elementary step SiH$_2$I$_2$(ads) → SiHI$_2$(ads) + H(ads) on CsCl-structured RuSi(110) terminated by both Ru and Si, at PF$_3$ precoverage of 3.1 nm⁻², A = 0.97 nm²
functional: r²SCAN+rVV10//rev-vdW-DF2
remark: the same calculation in rev-vdW-DF2 missed its lab check on clean surfaces' barriers
reverse E$_a$ relative to isolated adsorbed products: 1.04 eV
transition-state energy referenced to the vapour-phase reactant: -0.90 eV

pristine Pt(111), ordered monolayer of the sulfonic acid C8H18O3S (R-SO3H → RSO3* + ½ H2, R = octyl)
functional: BEEF-vdW on rev-vdW-DF2 geometries
remark: this kind of calculation missed its lab check; at one density or more, includes a rearrangement of the surface
molecular areal density of lowest energy per molecule (candidates 3.75, 4.28 and 5): 4.28 molecules/nm²

GeI$_2$/GeI$_2$ bilayer in AbC CbA registry with the top layer rotated in plane by 180°, stacking order: bottom → top, anions: uppercase
functional: HSE06-D3(BJ) on r²SCAN+rVV10 geometries
remark: not checked against measurements; sensitive to the layer spacing, which this method didn't relax
total energy relative to the AbC AcB stacking: 97.51 meV per unit cell

SiO$_2$(101) (α-cristobalite) with 4.9 single silanols/nm², post-modified with 0.6 HF/nm², recoil ejection of F from the surface, 1.63 nm² slab at 0 K, F launched along the outward normal from 1.62 Å below the top atom, 1 bond to substrate Si
functional: r²SCAN+rVV10 on r²SCAN geometries
remark: not checked against measurements
ΔE for removal of neutral F to infinity (all atoms frozen): 7.20 eV

excess oxygen atom in a-Hf$_{41}$Si$_{11}$N$_{48}$, most favorable site in a single supercell, 2.04, 2.04 and 2.22 Å from nearby Hf atoms, zero-point energy not included
functional: PBEsol on rescaled r²SCAN geometries
remark: not checked against measurements; a learned potential made the glass
energy change per atom on dissolving from triplet O$_2$ gas into the most stable site: -5.51 eV

short-circuited Pt(111)/wurtzite Al$_{0.67}$Sc$_{0.33}$N(0001)/Pt(111) capacitor, 8 cation planes thick, ordered alloy with zigzag chains of the rarer cation, fcc Pt strained to fit the film, abrupt single-domain model, with Ti in place of the metal of the electrode's first plane at its top interface, polarized away from the top interface, planes counted from the interface that the polarization points away from
functional: r²SCAN+rVV10
remark: not checked against measurements; an electrode reconstructed
out-of-plane polar cation–anion displacement in cation layer 7: 0.55 angstrom
out-of-plane polar cation–anion displacement in cation layer 8: 0.60 angstrom

TiSi2 (space group Fddd), randomly placed Rh atoms on Ti sites, 11.9 per 100 lattice sites, or 36% of the Ti sites
functional: DFT-PBEsol
typical nearest-neighbour Rh–Rh separation: 3.38 angstrom
typical interatomic distance from rhodium to the closest titanium atom: 3.08 angstrom
typical interatomic distance from rhodium to the closest silicon atom: 2.46 angstrom
typical nearest-neighbour Ti–Ti separation: 3.15 angstrom
typical interatomic distance from titanium to the closest silicon atom: 2.53 angstrom
typical nearest-neighbour Si–Si separation: 2.49 angstrom

clean Ge(100)-p(2×2) with buckled dimers, Cl atom (in Cl3Si; bonded to Si; one of 6 alike) of the adsorbed product of the step Si2Cl6 → SiCl3* + SiCl3* (SiCl3 = trichlorosilyl), surface coverage 0.78 nm⁻²
functional: r²SCAN ΔSCF on r²SCAN+rVV10 geometries
remark: not checked against measurements; the product may have lower forms
ΔBE(Cl 2p3/2) vs. Cl bonded to Si in Si$_2$Cl$_6$(g): -2.14 eV
initial-state contribution to the Cl 2p3/2 core-level shift relative to Cl bonded to Si in gas-phase Si$_2$Cl$_6$: -0.43 eV
final-state contribution to the Cl 2p3/2 core-level shift relative to Cl bonded to Si in gas-phase Si$_2$Cl$_6$: -1.71 eV

cubic Sc2O3 (space group Ia-3), interstitial Ru, in the growth that favours it most, with chemical potentials relative to the elements of 0 eV for Ru
functional: r²SCAN with HSE06 band edges
remark: a lower state may be missing; an unsure finite-size correction; not checked against measurements
defect formation energy at the valence band maximum (q = +3): -3.67 eV

clean (001) face of HfO$_2$ in the monoclinic phase, surface O atom (bonded to 2 Hf, and to Cl of the adsorbate; 0.1 Å above the adsorbate-free surface's top heavy atom) beside reacted Cl2 (split into Cl (on Hf) and Cl (on O)), surface coverage 0.95 nm⁻²
functional: r²SCAN ΔSCF on r²SCAN+rVV10 geometries
remark: its lab check passed, but had no case like this; the surface is metastable, as it has a lower form; other products may be lower
initial-state component of the O 1s binding energy shift with respect to the substrate line: 1.79 eV

amorphous Ga2O3, O atom (bonded to 3 Ga at 1.86 to 2.02 Å) (the lower in coupling of 2 such), defect-free, quenched sample 6
functional: DFT-r2SCAN
remark: such values missed their lab check; a learned potential made the glass
oxygen-17 quadrupolar coupling C_Q: 5.17 MHz
quadrupolar asymmetry parameter η$_Q$: 0.37

gaseous Ir(NMe2), name: (dimethylamido)iridium
functional: binary-encounter-Bethe (BEB) theory on G0W0 levels//ωB97X-D3(BJ)
remark: not checked against measurements
total electron-impact ionization cross section at 8 eV: 0.173 Å²
total electron-impact ionization cross section at 10 eV: 1.41 Å²
total electron-impact ionization cross section at 12 eV: 2.88 Å²
total electron-impact ionization cross section at 15 eV: 5.05 Å²
total electron-impact ionization cross section at 20 eV: 8.68 Å²
total electron-impact ionization cross section at 30 eV: 13.4 Å²